Computed values

## Ba1 O4 Sn3 (P6̄2c)
HSE06 results
calculated band gap: 2.58 eV

## Bi2 Mo1 O6 (Aea2), Na at an interstitial site (Naᵢ)
r2SCAN, against HSE06's band edges results
defect's donor level, below the conduction-band bottom: 0.57 eV
defect's deepest level, from the nearer band edge: 0.57 eV

## Ca4 S3 (Pm3̄m)
vdW-DF3-opt2 results
density: 2.39 g/cm³
energy above competing phases: 70 meV/atom
states at Fermi level: 0.10 per eV per atom

## Ba2 Cr1 O5 (C2/m)
r2SCAN results
density: 4.65 g/cm³
energy above competing phases: 8 meV/atom
cohesive energy: 5.32 eV/atom